Computed values

Within PET-OMat-S (machine-learned potential), UBC in Cmcm (+1.6% biaxial strain in the (001) plane) is found to have a ΔE vs. the undeformed cell of 7.446 meV/atom and a mean in-plane stress σ_∥ (positive = tensile) of 6.117 GPa.

Within r2SCAN, orthorhombic YTaO₄ (yttrium tantalum oxide) in Cmc2₁ is found to have a polycrystalline transverse sound velocity of 3.267 km/s and an elastic-constant Debye temperature T_D of 457.0 K.